Computed values

With HSE06@PBE, we obtain for tetragonal ordered Ga₀.₇₅Al₀.₂₅P (P-4m2, #115) a calculated band gap of 2.25 eV.